Simulation summary

Within vdW-DF-cx, ZrCuPdAu in Pmmm is found to have a computed band gap of 0.00 eV.
Sr2NaLaIr in P4/mmm was studied in HSE06, where its computed band gap equals 0.00 eV.
YAlH6 in #166 was studied in HSE06 (remark: doubtful), where its computed band gap equals 0.33 eV.
Hf2SnS4TeSe in #8 (sheared by +2.25% between the [100] and [010] axes) was studied in rVV10, where its computed band gap equals 0.00 eV.
Within HSE06, ordered AlP0.25Sb0.75 in #121 (lattice fixed to that of Al4AsSb3) is found to have a computed band gap of 1.68 eV.
AgAuGa2Se4 in #82 was studied in HISS+SOC, where its computed band gap equals 1.21 eV.
Within RS-DDH+SOC, LaBiSc2O6 in #44 is found to have a computed band gap of 3.91 eV.
YbCo2Ge2 in #139 was studied in SCAN (remark: 4f levels left out), where its computed band gap equals 0.00 eV.